Simulation summary

HSE06 ΔSCF on r²SCAN+rVV10 geometries gives a surface Al atom (bonded to 3 O, and to Si of the adsorbate; 0.5 Å above the adsorbate-free surface's top heavy atom) beside intact adsorbed SiH2 on bare α-Al2O3 (0001) substrate (adsorbate coverage of 0.73 per nm²) (remark: its lab check passed, but had no case like this; at best metastable, as a reacted form is lower) a ΔBE(Al 2p3/2) vs. the substrate peak of -0.34 eV.